DFT results

crystal & system & method & remark & migration barrier (in all three dimensions) [eV] \\
\hline
AlAs & migration of the Br interstitial, charge state +1 & RPA+ on HSE06's orbitals & not checked against measurements & 1.24 \\